Simulation summary

With r2SCAN+rVV10, we obtain for the Vac_Hf[0] defect (site 2 of 4) in C₆Hf₄TaV (P1) (36-atom simulation cell, with respect to the elemental phases) an E_form of 7.59 eV.
Calculations on the Ge_Ga defect in GaVO₄ (gallium vanadate) (Cmcm) (sublattice concentration 1/6) with WC yield a net μ_spin per cell of 0.998 μ_B and a maximum local spin moment of 0.235 μ_B.
With optB88-vdW, we obtain for a neutral Si vacancy (site 8 of 10) in GeSi13C2 (Cm) (32-atom cell) a DOS within ~0.4 eV of EF of 0.165 states/eV per atom.
Calculations on Cd₅HgO₆ (C2/m) with DFT (r2SCAN) (remark: doubtful: the average over energy may be far from the value at the Fermi level itself, and can even change the other way) yield a DOS within ~0.4 eV of EF of 0.256 states/eV per atom.
Calculations on AgSe₂Y (P2/m) with PET-OMat-S (machine-learned potential) yield a K0 of 48 GPa.
Calculations on As₂In₅N₃ (11-20) (R-3m) (6.9 Å slab) with HSE12s yield a calculated E_gap of 0.00 eV.
Calculations on the B_C defect in MgCN₂ (magnesium cyanamide) (I-42d) (sublattice concentration 1/8) with DFT (LDA) yield a net μ_spin per cell of 1 μ_B and a maximum local spin moment of 0.274 μ_B.
With DFT (r2SCAN), we obtain for AlNb₅Sn₂ (C2/c) (remark: doubtful: the cells may differ in a second way, such as a distortion that only some of them made, so their differences needn't come from the stated change) an a-axis lattice constant of 11.84 Å, a unit cell dimension b of 10.69 Å and a c lattice constant of 5.177 Å.